First-principles data

At the rev-vdW-DF2 level, the surface reaction SiH$_{4}$* + I* ⟶ SiH$_{3}$* + HI* over Si-terminated Mo$_{3}$Si(110) with 5.9 nm⁻² of preadsorbed I (supercell area of 1.35 nm²) (remark: this method missed its lab check on clean surfaces' barriers; an adsorbed state may be short-lived) shows an activation barrier for the back reaction starting from separately adsorbed products of 0.66 eV.